Simulation summary

Al1 Co8 [I4/mmm, #139] | DFT-r2SCAN | one-dimensional r.m.s. amplitude of vibration of cobalt atoms at 0 K 0.039 Å | one-dimensional r.m.s. amplitude of vibration of aluminum atoms at 0 K 0.048 Å
orthorhombic FeTe2 | DFT-r2SCAN | one-dimensional r.m.s. amplitude of vibration of iron atoms at 0 K 0.037 Å | one-dimensional r.m.s. amplitude of vibration of tellurium atoms at 0 K 0.032 Å
Ca2Ru2O7 [Fd-3m] | DFT-r2SCAN | one-dimensional r.m.s. amplitude of vibration of calcium atoms at 0 K 0.051 Å | one-dimensional r.m.s. amplitude of vibration of ruthenium atoms at 0 K 0.030 Å | one-dimensional r.m.s. amplitude of vibration of oxygen atoms at 0 K 0.056 Å
Ge2 Pt1 S2 Te2 [C2/m, #12] | r2SCAN+rVV10 | one-dimensional r.m.s. amplitude of vibration of platinum atoms at 0 K 0.030 Å | one-dimensional r.m.s. amplitude of vibration of germanium atoms at 0 K 0.042 Å | one-dimensional r.m.s. amplitude of vibration of tellurium atoms at 0 K 0.036 Å | one-dimensional r.m.s. amplitude of vibration of sulfur atoms at 0 K 0.056 Å
Ba2 Cu1 O6 Te1 [I4/mmm, #139] | DFT-r2SCAN | one-dimensional r.m.s. amplitude of vibration of barium atoms at 0 K 0.035 Å | one-dimensional r.m.s. amplitude of vibration of copper atoms at 0 K 0.041 Å | one-dimensional r.m.s. amplitude of vibration of tellurium atoms at 0 K 0.028 Å | one-dimensional r.m.s. amplitude of vibration of oxygen atoms at 0 K 0.061 Å
La3LuBeS7 [P63] | DFT-r2SCAN | one-dimensional r.m.s. amplitude of vibration of lanthanum atoms at 0 K 0.039 Å | one-dimensional r.m.s. amplitude of vibration of lutetium atoms at 0 K 0.033 Å | one-dimensional r.m.s. amplitude of vibration of beryllium atoms at 0 K 0.071 Å | one-dimensional r.m.s. amplitude of vibration of sulfur atoms at 0 K 0.052 Å
Cl3 La4 N1 S3 [P6_3mc, #186] | DFT-r2SCAN | one-dimensional r.m.s. amplitude of vibration of lanthanum atoms at 0 K 0.038 Å | one-dimensional r.m.s. amplitude of vibration of nitrogen atoms at 0 K 0.057 Å | one-dimensional r.m.s. amplitude of vibration of sulfur atoms at 0 K 0.055 Å | one-dimensional r.m.s. amplitude of vibration of chlorine atoms at 0 K 0.062 Å
Ge2 Li1 N3 [Cmc2_1, #36] | DFT-r2SCAN | one-dimensional r.m.s. amplitude of vibration of lithium atoms at 0 K 0.080 Å | one-dimensional r.m.s. amplitude of vibration of germanium atoms at 0 K 0.033 Å | one-dimensional r.m.s. amplitude of vibration of nitrogen atoms at 0 K 0.051 Å
Cu1 Ga5 S8 [P-42m, #111] | DFT-r2SCAN | one-dimensional r.m.s. amplitude of vibration of copper atoms at 0 K 0.053 Å | one-dimensional r.m.s. amplitude of vibration of gallium atoms at 0 K 0.043 Å | one-dimensional r.m.s. amplitude of vibration of sulfur atoms at 0 K 0.051 Å
Al1 Ba2 Li1 S4 [P2_1/m, #11] | r2SCAN+rVV10 | one-dimensional r.m.s. amplitude of vibration of lithium atoms at 0 K 0.091 Å | one-dimensional r.m.s. amplitude of vibration of barium atoms at 0 K 0.041 Å | one-dimensional r.m.s. amplitude of vibration of aluminum atoms at 0 K 0.051 Å | one-dimensional r.m.s. amplitude of vibration of sulfur atoms at 0 K 0.057 Å
Mg2HfO4 [Fd-3m] | DFT-r2SCAN | one-dimensional r.m.s. amplitude of vibration of magnesium atoms at 0 K 0.049 Å | one-dimensional r.m.s. amplitude of vibration of hafnium atoms at 0 K 0.028 Å | one-dimensional r.m.s. amplitude of vibration of oxygen atoms at 0 K 0.053 Å
double perovskite Cs2LiLuCl6 | r2SCAN+rVV10 | one-dimensional r.m.s. amplitude of vibration of cesium atoms at 0 K 0.049 Å | one-dimensional r.m.s. amplitude of vibration of lithium atoms at 0 K 0.110 Å | one-dimensional r.m.s. amplitude of vibration of lutetium atoms at 0 K 0.036 Å | one-dimensional r.m.s. amplitude of vibration of chlorine atoms at 0 K 0.063 Å
Cu1 F6 Ir1 [P-1, #2] | DFT-r2SCAN | one-dimensional r.m.s. amplitude of vibration of copper atoms at 0 K 0.042 Å | one-dimensional r.m.s. amplitude of vibration of iridium atoms at 0 K 0.030 Å | one-dimensional r.m.s. amplitude of vibration of fluorine atoms at 0 K 0.062 Å
La2 O6 Te1 [P2_12_12_1, #19] | DFT-r2SCAN | one-dimensional r.m.s. amplitude of vibration of lanthanum atoms at 0 K 0.033 Å | one-dimensional r.m.s. amplitude of vibration of tellurium atoms at 0 K 0.029 Å | one-dimensional r.m.s. amplitude of vibration of oxygen atoms at 0 K 0.059 Å
PbSbF7 [P-1] | r2SCAN+rVV10 | one-dimensional r.m.s. amplitude of vibration of lead atoms at 0 K 0.039 Å | one-dimensional r.m.s. amplitude of vibration of antimony atoms at 0 K 0.035 Å | one-dimensional r.m.s. amplitude of vibration of fluorine atoms at 0 K 0.067 Å
Heusler ScNi2Sn [Fm-3m] | DFT-r2SCAN | one-dimensional r.m.s. amplitude of vibration of scandium atoms at 0 K 0.043 Å | one-dimensional r.m.s. amplitude of vibration of nickel atoms at 0 K 0.051 Å | one-dimensional r.m.s. amplitude of vibration of tin atoms at 0 K 0.035 Å
PdGeF6 [R-3] | DFT-r2SCAN | one-dimensional r.m.s. amplitude of vibration of palladium atoms at 0 K 0.037 Å | one-dimensional r.m.s. amplitude of vibration of germanium atoms at 0 K 0.036 Å | one-dimensional r.m.s. amplitude of vibration of fluorine atoms at 0 K 0.062 Å
Br2 F4 K2 V1 [Fmmm, #69] | r2SCAN+U | one-dimensional r.m.s. amplitude of vibration of potassium atoms at 0 K 0.066 Å | one-dimensional r.m.s. amplitude of vibration of vanadium atoms at 0 K 0.048 Å | one-dimensional r.m.s. amplitude of vibration of bromine atoms at 0 K 0.055 Å | one-dimensional r.m.s. amplitude of vibration of fluorine atoms at 0 K 0.078 Å
Sr3LaRhO6 [R-3c] | DFT-r2SCAN | one-dimensional r.m.s. amplitude of vibration of strontium atoms at 0 K 0.039 Å | one-dimensional r.m.s. amplitude of vibration of lanthanum atoms at 0 K 0.032 Å | one-dimensional r.m.s. amplitude of vibration of rhodium atoms at 0 K 0.030 Å | one-dimensional r.m.s. amplitude of vibration of oxygen atoms at 0 K 0.059 Å
Sr2ZnBiN [P21/m] | r2SCAN+rVV10 | one-dimensional r.m.s. amplitude of vibration of strontium atoms at 0 K 0.044 Å | one-dimensional r.m.s. amplitude of vibration of zinc atoms at 0 K 0.046 Å | one-dimensional r.m.s. amplitude of vibration of bismuth atoms at 0 K 0.035 Å | one-dimensional r.m.s. amplitude of vibration of nitrogen atoms at 0 K 0.066 Å
P1 Pd1 S1 [Pbcn, #60] | r2SCAN+rVV10 | one-dimensional r.m.s. amplitude of vibration of palladium atoms at 0 K 0.036 Å | one-dimensional r.m.s. amplitude of vibration of phosphorus atoms at 0 K 0.045 Å | one-dimensional r.m.s. amplitude of vibration of sulfur atoms at 0 K 0.048 Å
rhombohedral Cr2S3 | DFT-r2SCAN | one-dimensional r.m.s. amplitude of vibration of chromium atoms at 0 K 0.042 Å | one-dimensional r.m.s. amplitude of vibration of sulfur atoms at 0 K 0.047 Å
Ga1 Mn1 Sn1 [I4/mmm, #139] | DFT-r2SCAN | one-dimensional r.m.s. amplitude of vibration of manganese atoms at 0 K 0.046 Å | one-dimensional r.m.s. amplitude of vibration of gallium atoms at 0 K 0.046 Å | one-dimensional r.m.s. amplitude of vibration of tin atoms at 0 K 0.039 Å
zeolite ABW-type LiZnAsO4·H2O | DFT-r2SCAN | one-dimensional r.m.s. amplitude of vibration of lithium atoms at 0 K 0.083 Å | one-dimensional r.m.s. amplitude of vibration of zinc atoms at 0 K 0.046 Å | one-dimensional r.m.s. amplitude of vibration of hydrogen atoms at 0 K 0.170 Å | one-dimensional r.m.s. amplitude of vibration of arsenic atoms at 0 K 0.038 Å | one-dimensional r.m.s. amplitude of vibration of oxygen atoms at 0 K 0.070 Å
TiAl3-type Pd3In | DFT-r2SCAN | one-dimensional r.m.s. amplitude of vibration of palladium atoms at 0 K 0.038 Å | one-dimensional r.m.s. amplitude of vibration of indium atoms at 0 K 0.037 Å
Mn4 Rh1 S8 [C2/m, #12] | DFT-r2SCAN | one-dimensional r.m.s. amplitude of vibration of manganese atoms at 0 K 0.044 Å | one-dimensional r.m.s. amplitude of vibration of rhodium atoms at 0 K 0.036 Å | one-dimensional r.m.s. amplitude of vibration of sulfur atoms at 0 K 0.050 Å
As1 F6 Rb1 [R-3, #148] | DFT-r2SCAN | one-dimensional r.m.s. amplitude of vibration of rubidium atoms at 0 K 0.055 Å | one-dimensional r.m.s. amplitude of vibration of arsenic atoms at 0 K 0.045 Å | one-dimensional r.m.s. amplitude of vibration of fluorine atoms at 0 K 0.074 Å
Ac1 Pa1 S4 [P4/mmm, #123] | r2SCAN+rVV10 | one-dimensional r.m.s. amplitude of vibration of actinium atoms at 0 K 0.032 Å | one-dimensional r.m.s. amplitude of vibration of protactinium atoms at 0 K 0.030 Å | one-dimensional r.m.s. amplitude of vibration of sulfur atoms at 0 K 0.052 Å
Cs2IrF6 [P-3m1] | DFT-r2SCAN | one-dimensional r.m.s. amplitude of vibration of cesium atoms at 0 K 0.048 Å | one-dimensional r.m.s. amplitude of vibration of iridium atoms at 0 K 0.036 Å | one-dimensional r.m.s. amplitude of vibration of fluorine atoms at 0 K 0.072 Å
Cr1 Fe1 Mg1 O4 [Imma, #74] | r2SCAN+U | one-dimensional r.m.s. amplitude of vibration of magnesium atoms at 0 K 0.048 Å | one-dimensional r.m.s. amplitude of vibration of iron atoms at 0 K 0.039 Å | one-dimensional r.m.s. amplitude of vibration of chromium atoms at 0 K 0.036 Å | one-dimensional r.m.s. amplitude of vibration of oxygen atoms at 0 K 0.051 Å
Cu(IO3)2·2H2O [P2_1/c, #14] | r2SCAN+rVV10 | one-dimensional r.m.s. amplitude of vibration of copper atoms at 0 K 0.046 Å | one-dimensional r.m.s. amplitude of vibration of hydrogen atoms at 0 K 0.129 Å | one-dimensional r.m.s. amplitude of vibration of iodine atoms at 0 K 0.036 Å | one-dimensional r.m.s. amplitude of vibration of oxygen atoms at 0 K 0.065 Å
Ba3 O9 Re2 Sr1 [P6_3/m, #176] | DFT-r2SCAN | one-dimensional r.m.s. amplitude of vibration of barium atoms at 0 K 0.039 Å | one-dimensional r.m.s. amplitude of vibration of strontium atoms at 0 K 0.036 Å | one-dimensional r.m.s. amplitude of vibration of rhenium atoms at 0 K 0.027 Å | one-dimensional r.m.s. amplitude of vibration of oxygen atoms at 0 K 0.064 Å